First-principles data

O2 adsorbed on bare Ru(10-10), coverage 1.09 per nm², intact by vdW-DF2 (remark: at best metastable, as a reacted form is lower in r2SCAN+rVV10) → minimum O-Ru distance between adsorbate O and surface Ru 2.21 Å